Calculated properties

compound	space group	method	result
La2ZnTi2O8	P-4m2, no. 115	r2SCAN	frequency of the highest polar LO mode 844 cm⁻¹
Cs3YF6	I4/mmm, no. 139	r2SCAN	energy above the ground-state hull 82 meV atom⁻¹; energy of cohesion 4.64 eV atom⁻¹; crystallographic density Dx 3.95 g/cm³